DFT results

At the ωB97M-V//r2SCAN+rVV10 level, butanethiol adsorbed on amorphous SiO2 with 4.1 OH per nm² (1.45 nm² cell) (remark: not checked against measurements; one patch of a glass that a learned potential made; the slab has a lower form) shows a molecular adsorption energy (negative if bound) of -0.94 eV.